Simulation summary

Within GGA-PBEsol, wurtzite GaN, 180° domain wall, (21-30) wall plane (IDB* inversion domain boundary, kinks every 2½ unit cells, wall step by motion of these kinks, biaxial strain of +1% normal to the c axis) (remark: not checked against measurements) is found to have a domain wall energy of 341.5 mJ/m², a barrier to domain-wall propagation by one step, whole wall moving together of 185.4 mJ/m² and a polarization difference across the domain wall of 260.1 μC/cm². wurtzite AlN, 180° domain wall, (10-10) wall plane (IDB* zigzag inversion domain boundary, +2% biaxial strain perpendicular to the c axis) was studied in r²SCAN+rVV10 (remark: not checked against measurements), where its domain wall energy equals 232.1 mJ/m², its barrier to domain-wall propagation by one step, whole wall moving together equals 432.5 mJ/m², its activationless field for motion of the whole domain wall at 0 K equals 24 MV/cm and its polarization difference across the domain wall equals 251.0 μC/cm². the 180° (100) wall between ferroelectric domains of Pca21 orthorhombic HfO2 (at +1% equibiaxial strain across the polar axis, tetragonal pattern retained and polar layers in register) was studied in r²SCAN (remark: not checked against measurements), where its domain wall energy equals 219.7 mJ/m², its domain-wall migration barrier for a one-step shift of the whole wall, with O staying in its cation tetrahedron equals 124.3 mJ/m² and its change in polarization across the wall, with oxygen staying in its cation tetrahedron equals 96.6 μC/cm². the 180° (010) wall between ferroelectric domains of Pca21 orthorhombic Hf0.5Zr0.5O2 (with the tetragonal pattern kept and the polar layers in register, cations ordered in planes that alternate along c, at +2% biaxial strain across the polar axis) was studied in r²SCAN (remark: not checked against measurements), where its domain wall energy equals 224.9 mJ/m², its domain-wall migration barrier for a one-step shift of the whole wall, with O staying in its cation tetrahedron equals 80.4 mJ/m² and its change in polarization across the wall, with oxygen staying in its cation tetrahedron equals 86.3 μC/cm². Within GGA-PBEsol, the 180° domain wall on (010) in polar orthorhombic (Pca21) ZrO2 (with the tetragonal pattern reversed and the polar layers shifted by half a cell, strained across the polar axis by +3% along a and 0% along b) (remark: not checked against measurements) is found to have a domain wall energy of 277.8 mJ/m² and a change in polarization across the wall, with oxygen staying in its cation tetrahedron of 95.3 μC/cm². Within GGA-PBEsol, the 180° domain wall on (21-30) in wurtzite InN (an IDB* with a kink every 2½ cells, whose step moves those kinks, at -2% biaxial strain across the polar axis) (remark: not checked against measurements; one structure has almost no gap) is found to have a domain wall energy of 262.3 mJ/m² and a barrier to domain-wall propagation by one step, whole wall moving together of 167.4 mJ/m². Within r²SCAN+rVV10, the 180° domain wall on (110) in polar orthorhombic (Pca21) Zr0.75Hf0.25O2 (with the tetragonal pattern reversed and the polar layers in register, cations ordered with one Hf in each 12-atom cell) (remark: not checked against measurements) is found to have a domain wall energy of 151.6 mJ/m², a wall-migration energy barrier for a single step of the entire wall, with O moving across the cation plane of 57.1 mJ/m², a field that removes the barrier for the whole wall to move at 0 K (with oxygen crossing the cation plane) of 3.8 MV/cm, a ΔP across the domain wall (oxygen crossing the cation plane) of 133.5 μC/cm² and a lattice expansion perpendicular to the wall plane of -7 pm. wurtzite Al0.796La0.204N, 180° domain wall, (10-10) wall plane (zigzag IDB* wall, 1 random configuration, cell size 216 sites) was studied in r²SCAN+rVV10 (remark: not checked against measurements), where its domain wall energy equals 150 mJ/m² and its mean barrier for uniform one-step translation of the domain wall without kinks or nuclei equals 478 mJ/m². wurtzite SiC, 180° domain wall, (11-20) wall plane (armchair-type inversion domain boundary, (0001) biaxial strain +2%) was studied in LDA on r²SCAN+rVV10 geometries (remark: not checked against measurements), where its domain wall energy equals 505.6 mJ/m² and its barrier to domain-wall propagation by one step, whole wall moving together equals 510.7 mJ/m². wurtzite CuBr, 180° domain wall, (11-20) wall plane (armchair-type inversion domain boundary, (0001) biaxial strain -3%) was studied in HSE06 on r²SCAN+rVV10 geometries (remark: not checked against measurements; a lower form on the path isn't counted), where its domain wall energy equals 83.8 mJ/m². Within r²SCAN+rVV10, wurtzite MgS, 180° domain wall, (10-10) wall plane (IDB* zigzag inversion domain boundary, +3% biaxial strain perpendicular to the c axis) (remark: not checked against measurements) is found to have a domain wall energy of 67.1 mJ/m², a barrier to domain-wall propagation by one step, whole wall moving together of 120.4 mJ/m², an activationless field for motion of the whole domain wall at 0 K of 14 MV/cm and a polarization difference across the domain wall of 94.7 μC/cm². the 180° domain wall on (10-10) in wurtzite Ga0.870Sc0.130N (the zigzag inversion boundary IDB*, one random arrangement of 216 sites) was studied in HSE06 on r²SCAN+rVV10 geometries (remark: not checked against measurements), where its domain wall energy equals 249 mJ/m² and its mean barrier for uniform one-step translation of the domain wall without kinks or nuclei equals 499 mJ/m².